At the r²SCAN level, Sr$_3$Ni$_4$Ir$_2$As$_6$ (space group Immm) shows a density of states at the Fermi level with spin-orbit coupling of 0.50 per eV per atom.

At the r²SCAN level, LaIr$_3$Ge$_2$ (space group P6/mmm) shows a density of states at the Fermi level with spin-orbit coupling of 0.23 per eV per atom.

According to r²SCAN+rVV10, La$_6$SnBi$_5$ (space group C2/m) has a density of states at the Fermi level with spin-orbit coupling of 0.33 per eV per atom.

According to r²SCAN+rVV10, Ba5PbI4 (space group I4/m) has a density of states at the Fermi level with spin-orbit coupling of 0.45 per eV per atom.

According to r²SCAN, NiIr (space group Cm) has a density of states at the Fermi level with spin-orbit coupling of 1.26 per eV per atom and a cohesive energy including spin-orbit coupling of 5.44 eV atom⁻¹.

At the r²SCAN level, TaVNiIr (space group Pmmm) shows a density of states at the Fermi level with spin-orbit coupling of 0.57 per eV per atom and a cohesive energy including spin-orbit coupling of 6.21 eV atom⁻¹.

At the r²SCAN level, HfNiPtAl (space group F-43m) shows a density of states at the Fermi level with spin-orbit coupling of 0.58 per eV per atom and a cohesive energy including spin-orbit coupling of 5.69 eV atom⁻¹.

According to r²SCAN, Ba$_8$PdAu$_2$P (space group P2/m) has a density of states at the Fermi level with spin-orbit coupling of 0.73 per eV per atom.